{"compound": "Ag₂As₂O₇", "space_group": "C2/c", "method": "r2SCAN", "bulk modulus [GPa]": 50}
{"compound": "Sr₄CoTaO₈", "space_group": "Cmmm", "method": "r²SCAN+U shifted to the HSE06 gap", "direct absorption onset at α = 1 μm⁻¹ [eV]": 4.37, "theoretical energy difference ΔE (absorption onset minus band gap) [eV]": 0.56, "direct absorption onset at α = 10 μm⁻¹ [eV]": 4.79, "α at 589 nm (direct transitions only) [per μm]": 0.00, "ideal solar conversion efficiency of a 0.5 micron thick PV cell without phonon-assisted absorption [%]": 0.0}
{"compound": "Rb₂ZnCrS₄", "space_group": "Fddd", "method": "r²SCAN+rVV10", "Vzz(Rb) [×10²¹ V/m²]": 3.87, "EFG asymmetry parameter η at the Rb site": 0.47, "Rb quadrupolar coupling constant CQ (absolute value) [MHz]": 12.5, "highest Rb NQR frequency [MHz]": 6.47, "Vzz(Zn) [×10²¹ V/m²]": -2.62, "EFG asymmetry parameter η at the Zn site": 0.31}
{"compound": "Cs₂SnI₂Br₄", "space_group": "I4/mmm", "method": "r²SCAN+rVV10 shifted to the HSE06 gap", "long-wavelength index of refraction": 1.99, "ε∞": 3.95, "real part of the complex refractive index at 589 nm": 2.21, "optical birefringence (λ → ∞)": 0.091, "optical anisotropy Δn (589 nm)": 0.268, "direct absorption onset at α = 1 μm⁻¹ [eV]": 2.04}
{"compound": "RbMoCl6", "space_group": "Cm", "method": "r²SCAN+U+rVV10", "energy separation to the next valence band of the same spin [eV]": 0.35}
{"compound": "Yb₂BiO₂(AsO₄)", "space_group": "Cmc2₁", "method": "r2SCAN", "mean atomic volume [Å^3/atom]": 14.8}
{"compound": "PtAuZn6", "space_group": "C2/m", "method": "r2SCAN", "⟨q_Bader⟩(Pt) [e]": -0.97, "⟨q_Bader⟩(Au) [e]": -0.72, "⟨q_Bader⟩(Zn) [e]": 0.28}
{"compound": "Rb2AgNp3O12", "space_group": "R-3m", "method": "r²SCAN+SOC", "valence-band spin splitting Δv [meV]": 0.00, "valence-band spin-splitting constant [eV Å]": 0.00, "magnitude of the conduction-band spin splitting [meV]": 0.00, "conduction-band spin-splitting coefficient α [eV Å]": 0.00}
{"compound": "BiCu₂F₆", "space_group": "C2/m", "method": "r2SCAN", "theoretical band gap in the semiconducting spin channel [eV]": 3.04}
{"compound": "Sc₂S", "space_group": "Pnma", "method": "HSE06", "magnitude of the largest Sc magnetic moment within atomic spheres [μ_B]": 0.23}
{"compound": "TbNiC₂", "space_group": "Amm2", "method": "r2SCAN", "Tb 5d PDOS per atom integrated over occupied states": 2.0, "occupied Tb 5d band center relative to the Fermi level [eV]": -4.09, "Ni 3d PDOS per atom integrated over occupied states": 8.7, "occupied Ni 3d band center relative to the Fermi level [eV]": -2.89, "C 2p PDOS per atom integrated over occupied states": 3.3, "occupied C 2p band center relative to the Fermi level [eV]": -5.64}
{"compound": "Ba₃Cu₄As₄", "space_group": "C2/m", "method": "r2SCAN", "unscreened Drude plasma energy [eV]": 1.87, "lowest principal unscreened plasma frequency [eV]": 0.66, "lowest plasmon excitation energy [eV]": 11.99, "total solar absorptance of an opaque surface [%]": 61, "light transmittance τv of a 10 nm layer [%]": 36, "bandwidth of hyperbolic dispersion [eV]": 0.35}
{"compound": "NbW14Mo", "space_group": "Cmmm", "method": "r2SCAN", "interband imaginary permittivity ε″ at 0.5 eV": 21, "interband imaginary permittivity ε″ at 0.75 eV": 25, "interband imaginary permittivity ε″ at 1 eV": 21, "interband imaginary permittivity ε″ at 1.25 eV": 23, "interband imaginary permittivity ε″ at 1.5 eV": 26, "interband imaginary permittivity ε″ at 2 eV": 26}
{"compound": "Cs2RbCa2Cl7", "space_group": "I4/mmm", "method": "r²SCAN+rVV10", "shortest Ca–Cl bond length [Å]": 2.67, "shortest Cs–Cl bond length [Å]": 3.41, "shortest Rb–Cl bond length [Å]": 3.70}
{"compound": "PdVF₆", "space_group": "P1̄", "method": "r²SCAN+U", "Vzz(V) [×10²¹ V/m²]": 9.68, "EFG asymmetry parameter η at the V site": 0.64, "V quadrupolar coupling constant CQ (absolute value) [MHz]": 12.2, "highest V NQR frequency [MHz]": 2.49}
{"compound": "Ca3MnN3", "space_group": "P63/m", "method": "r2SCAN", "me* [m0]": 2.30}
{"compound": "FeNi₁₂Rh₅", "space_group": "Cmmm", "method": "r2SCAN", "magnetization M [μB per atom]": 0.93}
{"compound": "Ba2CeYO6", "space_group": "P21/c", "method": "r2SCAN", "average QTAIM atomic volume of Ba [Å3]": 24.1, "average QTAIM atomic volume of Ce [Å3]": 15.1, "average QTAIM atomic volume of Y [Å3]": 12.2, "average QTAIM atomic volume of O [Å3]": 15.4}
{"compound": "NbCrGa", "space_group": "Amm2", "method": "r2SCAN", "average QTAIM atomic volume of Nb [Å3]": 16.5, "average QTAIM atomic volume of Cr [Å3]": 13.1, "average QTAIM atomic volume of Ga [Å3]": 15.6}
{"compound": "K₃Ho₃PaS₈", "space_group": "R3̄m", "method": "r²SCAN+rVV10", "electron density-of-states effective mass [m0]": 0.78, "300 K effective density of conduction-band states NC [per cm³]": 1.7e+19, "energy separation to the next conduction band of the same spin [eV]": 0.12, "mh* (DOS) [m0]": 17, "effective DOS Nv (T = 300 K) [per cm³]": 1.7e+21, "energy separation to the next valence band of the same spin [eV]": 2.26}
{"compound": "ordered Zr₀.₅Ti₁.₅Ni", "space_group": "C2/m", "method": "r2SCAN", "Vzz(Zr) [×10²¹ V/m²]": 3.82, "EFG asymmetry parameter η at the Zr site": 0.31, "Zr quadrupolar coupling constant CQ (absolute value) [MHz]": 16.3, "highest Zr NQR frequency [MHz]": 4.78}
{"compound": "Ca₂GdRuO₆", "space_group": "Pc", "method": "r2SCAN", "⟨q_Bader⟩(Ca) [e]": 1.58, "⟨q_Bader⟩(Gd) [e]": 2.15, "⟨q_Bader⟩(Ru) [e]": 2.13, "⟨q_Bader⟩(O) [e]": -1.24}
{"compound": "LaAu8Al2", "space_group": "P-1", "method": "r2SCAN", "Al quadrupolar coupling constant CQ (absolute value) [MHz]": 5.21, "highest Al NQR frequency [MHz]": 1.38}
{"compound": "Na₄UPu₃Se₈", "space_group": "R3̄m", "method": "r²SCAN+rVV10", "magnetization M [μB per atom]": 1.12}